| crystal | space group | system | functional | remark | result |
|---|---|---|---|---|---|
| clean TiN(100) surface | - | reaction MoO2Cl2 → MoO2Cl* + Cl* at a full inhibitor layer of pyridine (bound by pyridine → C5H4N* + ½ H2; 4.5 per nm²), less one molecule per cell,, 1.78 nm² supercell | optB88-vdW//r²SCAN+rVV10 | not checked against measurements; from a constrained structure, not a true saddle | apparent barrier (transition state vs. separated reactants) -1.50 eV; E_TS(inhibited) − E_TS(uninhibited), each at its best site 1.98 eV |
| wurtzite zinc oxide | No. 186 | N on the O site complexed with Cu on the Zn site, charge 0, spin 1, about C1 symmetry, nucleus: Cu with 1 N at 1.82 Å and 3 O at 1.98 to 2.02 Å, part of the defect and with the most spin | HSE | - | site spin magnetisation (Voronoi-cell integration) 0.784 electrons; integrated s spin density inside the atomic PAW sphere 0.008 electrons; net p-electron spin within the atom's projector augmented-wave sphere 0.016 electrons; integrated d spin density inside the atomic PAW sphere 0.742 electrons |
| defect of charge +2 consisting of holes self-trapped as a peroxide in non-crystalline InGaZnO₄ | - | on atoms within a few Å of an O site at the top of the valence band, originally bonded to Zn at 1.97 Å, Ga at 1.99 Å, In at 2.13 Å, Zn at 2.16 Å, Fermi level at the conduction band minimum, against the perfect film | DD-PBE0 | a learned potential made the glass; not checked against measurements, and a related check on crystals missed; one site in one model | defect formation energy, q = +2 4.00 eV |
| wurtzite AlN | P63mc | interstitial Zn, neutral, averaged over directions | HSE06 (partly with r²SCAN force constants) + T-matrix and Boltzmann transport | the same calculation in r2SCAN missed its lab check | phonon thermal conductivity at room temperature and a defect density of 1 × 10¹⁷ cm⁻³ 338 W/mK; k_L (300 K, defect conc. 1e18 cm⁻³) 325 W/mK; phonon thermal conductivity at room temperature and a defect density of 1 × 10¹⁹ cm⁻³ 253 W/mK; κ_L at room temperature with 1 × 10²⁰ defects/cm³ 112 W/mK; k_L (300 K, defect conc. 1e21 cm⁻³) 35.4 W/mK |